{"compound": "As5Ca8P", "space_group": "I-4", "system": "arsenic-site silicon (SiAs) (site 1 of 2), 1 in 10", "method": "LDA", "remark": "doubtful: it includes the strain energy of another functional's geometry", "substitution energy [eV]": 2.16}
{"compound": "tetragonal AlPt3", "space_group": "P4/mbm", "system": "platinum-site silicon (SiPt) (site 3 of 3), 1 in 24", "method": "HSE06", "substitution energy [eV]": -1.08}
{"compound": "Br4I2PdRb2", "space_group": "I4/mmm", "system": "bromine-site tellurium (TeBr), 1 in 16", "method": "HSE06", "remark": "doubtful: it includes the strain energy of another functional's geometry", "substitution energy [eV]": 1.68}
{"compound": "FeNiZr4", "space_group": "I422", "system": "nickel-site cobalt (CoNi), 1 in 4", "method": "PBEsol", "substitution energy [eV]": 0.11}
{"compound": "Cu2GaLa2", "space_group": "P4/mbm", "system": "gallium-site germanium (GeGa), 1 in 6", "method": "r2SCAN", "substitution energy [eV]": -0.33}
{"compound": "CCeMo2Si2", "space_group": "P4/mmm", "system": "silicon-site arsenic (AsSi), 1 in 8", "method": "SevenNet-l3i5 (machine-learned potential)", "substitution energy [eV]": -0.23}
{"compound": "In5Ti2", "space_group": "P4/mbm", "system": "titanium-site hafnium (HfTi), 1 in 8", "method": "r2SCAN+SOC", "remark": "doubtful: it includes the strain energy of another functional's geometry", "substitution energy [eV]": 0.01}
{"compound": "Ga7InS4Te4", "space_group": "P3m1", "system": "tellurium-site iodine (ITe) (site 2 of 4), 1 in 12", "method": "PET-OMAD-S+D3(BJ) (machine-learned potential)", "substitution energy [eV]": 0.01}